Computed values

compound & symmetry & theory & calculated lowest direct bandgap [eV] & mass density [g/cm³] \\
\hline
monoclinic Rb2LiCuGa2Al2S8 & #15 & r²SCANh & 2.85 & 3.16 \\